Computed values

The reaction 1/2 H2(g) → H(surface) on Si(111) with a full top-site H termination (one H per top Si atom) after adsorbing 5.2 H per nm² (1.15 nm² cell) was studied in r2SCAN+rVV10 (remark: this method missed its lab check on metals; a rebuilt layer, which a real surface needn't reach), where its mean reaction energy (from zero up to this coverage) equals 0.09 eV and its mean reaction energy (from 3.5 per nm² up to this coverage) equals -0.23 eV.